Computed values

* HoP [Fm-3m, No. 225]: r2SCAN meta-GGA mean Bader charge (Ho) 1.78 e, mean Bader charge (P) -1.78 e
* C9H8F7NSi [P-1, No. 2]: r²SCAN+SOC r2SCAN gap with the coupling 2.92 eV
* LaPtSn [P-62m, No. 189]: r2SCAN meta-GGA width of hyperbolic range 0.00 eV, mean interband ε2 from 800 to 2500 nm 25
* GdPd2Ge2 [I4/mmm, No. 139]: r2SCAN meta-GGA shear modulus 40.9 GPa, Young's modulus 110 GPa, Poisson ratio 0.35, density 9.31 g/cm³, hydrostatic bulk modulus 120 GPa, universal anisotropy index 0.38
* LaNiGaN [P4/nmm, No. 129]: r2SCAN meta-GGA reflectance (450 nm) 35 %, reflectance (550 nm) 33 %, reflectance (633 nm) 32 %, reflectance (650 nm) 32 %
* C6H18MnN4Se3Sn [P-1, No. 2]: HSE06 hybrid DFT calculated band gap 2.51 eV
* NbO2 [P2/c]: r2SCAN meta-GGA states at the Fermi level 0.18 per eV per atom
* Ba2NiPdO5 [Cmc21, No. 36]: r²SCAN+U formation energy -1.75 eV/atom